[transition-state theory on HSE06-D3(BJ)//r2SCAN+rVV10] OH-terminated amorphous HfO2 (6.7 OH nm⁻²), reaction O-H* + HfCp(OMe)3 → O-Hf(OMe)3* + CpH (HfCp(OMe)3 = (cyclopentadienyl)trimethoxohafnium) at a full inhibitor layer of (dimethylamino)trimethylsilane (bound by SiMe3(NMe2) + H* → SiC3H9* + C2H7N; 2.5 per nm²), 1.19 nm² cell, gas at 10 Pa (remark: not checked against measurements; one patch of a glass that a learned potential made; with estimated vibrations): log10 of the site-normalised net rate (s⁻¹) at 150 °C, parallel reactions not considered = -22.9, log10 of the site-normalised net rate (s⁻¹) at 250 °C, parallel reactions not considered = -19.9, log10 of the site-normalised net rate (s⁻¹) at 350 °C, parallel reactions not considered = -17.9
[transition-state theory on rev-vdW-DF2//r2SCAN+rVV10] bare Ru(0001) slab, reaction [C3H4F3S]* + Ru(EtCp)2 → EtCp* + [C3H4F3S]Ru(EtCp) (Ru(EtCp)2 = bis(ethylcyclopentadienyl)ruthenium) at a full inhibitor layer of CF3C2H4SH (bound by CF3C2H4SH → C3H4SF3* + ½ H2; 5.7 per nm²), 1.57 nm² cell, gas at 10 Pa (remark: not checked against measurements; an inhibitor lifts off the surface, over an unknown barrier; from a constrained structure, not a true saddle; includes a rearrangement of the surface; its electronic state is in doubt; the final products' energy is unknown; the top may be a constrained point on the way into the layer; with estimated vibrations): log10 of the site-normalised net rate (s⁻¹) at 150 °C, parallel reactions not considered = -84.7, log10 of the site-normalised net rate (s⁻¹) at 250 °C, parallel reactions not considered = -68.8, log10 of the site-normalised net rate (s⁻¹) at 350 °C, parallel reactions not considered = -58.0